Simulation summary

With DFT (r2SCAN), we obtain for a missing O atom adjacent to In-site Mg in bixbyite diindium trioxide (defect charge +1, In site with CN = 6, host d(In–O) = 2.13–2.23 Å) a QTAIM charge of a single In atom 4.0 Å away from the defect centre of 1.92 e, a QTAIM charge of a single In atom 4.1 Å away from the defect centre of 1.93 e, a QTAIM charge of a single In atom 4.2 Å away from the defect centre of 1.94 e and a QTAIM charge of a single O atom 5.2 Å away from the defect centre of -1.28 e.
With r2SCAN on r2SCAN+rVV10 geometries, we obtain for a surface In atom (bonded to 5 O; 4.1 Å below the adsorbate-free surface's top heavy atom; one of 2 alike) beside the adsorbed product of the step O-H* + O-Mg(C5H5)* → (O)2Mg* + CpH (earlier: MgCp2 binds at O-H and loses Cp as CpH) on amorphous InGaZnO₄ with a surface OH density of 6.9 nm⁻² (adsorbate coverage of 0.86 per nm²) (remark: one small patch, and a learned potential made the glass; the surface is metastable, as it has a lower form; the product may have lower forms) a ground-state Bader charge of In of 1.93 e, a net Bader charge of the core-ionized indium atom, core-hole charge included of 2.36 e and a range (max − min) of In 3d5/2 shifts over like atoms in the initial-state approximation of 0.15 eV.
Calculations on a surface In atom (bonded to 3 P, and to O of the adsorbate; 0.5 Å below the adsorbate-free surface's top heavy atom) beside intact adsorbed MeOH on bare (110) face of InP (adsorbate coverage of 0.68 per nm²) with r2SCAN on r2SCAN+rVV10 geometries yield a ground-state Bader charge of In of 1.01 e and a net Bader charge of the core-ionized indium atom, core-hole charge included of 1.18 e.